First-principles data

[r²SCAN] V_N–H complex near the Si(001)/Si3N4 interface, depth in a-Si3N4 = 3.7 Å, relative to interface 1 (remark: one site in one model; this method missed its lab check): Si–H separation at charge state 0 = 1.459 Å, harmonic Si-H stretch frequency at charge 0 = 2337 cm⁻¹, anharmonic Si-H stretch LVM frequency, charge state 0 = 2275 cm⁻¹, harmonic Si-D stretch wavenumber at charge state 0 = 1682 cm⁻¹, anharmonic Si-D stretching frequency, charge state 0 = 1649 cm⁻¹